With HSE06 ΔSCF on r²SCAN+rVV10 geometries, we obtain for a C atom (bonded to 2 H, C and Al; C-C 1.53 Å, C-Al 1.98 Å) of intact adsorbed AlEt3 on α-cristobalite SiO2 (101) with a trimethylsiloxy grafting density of 2.4 nm⁻² and a surface OH density of 2.4 nm⁻² (coverage 0.61 per nm²) (remark: its lab check passed, but had no case like this; one of several forms of this termination) a C 1s core ionization energy (relative to the vacuum level of the surface with no adsorbate, calibrated using one experimental peak) of 287.91 eV.

With RPBE ΔSCF on r²SCAN+rVV10 geometries, we obtain for a C atom (bonded to H and 2 C, and to Cu of the surface; one of 4 alike) of intact adsorbed CpH on bare Cu(111) (coverage 1.14 per nm²) (remark: its lab check passed, but had no case like this) a C 1s core-electron binding energy (CEBE) from EF on a scale anchored to one measured line of 284.04 eV.

Calculations on a C atom (in CH3; bonded to 3 H, and to Si of the surface; one of 2 alike) of reacted InMe3 (split into CH3In (on Si) and 2 × CH3 (on Si)) on H-terminated Si(100)-(2×1) (one H per dimer atom) (coverage 0.85 per nm²) with r²SCAN ΔSCF on r²SCAN+rVV10 geometries (remark: its lab check passed, but had no case like this; other products may be lower) yield a C 1s core ionization energy (relative to the vacuum level of the surface with no adsorbate, calibrated using one experimental peak) of 288.92 eV.

With HSE06 ΔSCF on r²SCAN+rVV10 geometries, we obtain for a C atom (bonded to O and Fe; the higher in binding energy of 2 such; one of 2 alike) of gaseous pentacarbonyliron (Fe(CO)5) (isolated molecule) a C 1s core ionization energy (vacuum-level reference, calibrated using one measured peak) of 294.61 eV and a C 1s core-level shift with respect to C bound to 4 H atoms in gaseous CH4 of 3.77 eV.

With PBEsol ΔSCF on r²SCAN+rVV10 geometries, we obtain for a C atom (bonded to 2 C and O, and to Ta of the surface) of intact adsorbed acetylacetone (enol) on TaN(100) (cubic, clean, distorted) (coverage 0.65 per nm²) (remark: its lab check passed, but had no case like this; the thin slab distorts; the surface is metastable, as it has a lower form; the slab is probably too thin, so it may be 0.4 eV off; at best metastable, as a reacted form is lower) a C 1s core-electron binding energy (CEBE) from EF on a scale anchored to one measured line of 285.82 eV.

With r²SCAN ΔSCF on r²SCAN+rVV10 geometries, we obtain for a C atom (in C2H5; bonded to 3 H and C, and to Ti of the surface) of reacted GaEt3 (split into C4H10Ga (on Si and Ti) and C2H5 (on Si and Ti)) on pristine C54 TiSi2(001) (coverage 0.64 per nm²) (remark: its lab check passed, but had no case like this; the thin slab distorts; the surface is metastable, as it has a lower form; other products may be lower) a C 1s core-electron binding energy (CEBE) from EF on a scale anchored to one measured line of 285.32 eV.

Calculations on a C atom (bonded to 3 H and C; one of 2 alike) of gaseous isopropylamine (iPrNH2) (isolated molecule) with r²SCAN ΔSCF on r²SCAN+rVV10 geometries yield a C 1s core ionization energy (vacuum-level reference, calibrated using one measured peak) of 290.44 eV, a C 1s core-level shift with respect to C bound to 4 H atoms in gaseous CH4 of -0.40 eV, an initial-state C 1s chemical shift referenced to C bonded to 4 H atoms in the free CH4 molecule of 0.14 eV and a C 1s BE shift due to final-state effects, referenced to C with 4 bonded H neighbors in CH4 vapor of -0.54 eV.

With HSE06 ΔSCF on r²SCAN+rVV10 geometries, we obtain for a C atom (bonded to H and 2 C) of intact adsorbed hexafluoroacetylacetone (enol) on β-Si3N4(0001) slab terminated by 6.0 NH2 and 6.0 NH per square nanometer of surface (coverage 0.67 per nm²) (remark: its lab check passed, but had no case like this; at best metastable, as a reacted form is lower) a C 1s core ionization energy (relative to the vacuum level of the surface with no adsorbate, calibrated using one experimental peak) of 287.74 eV.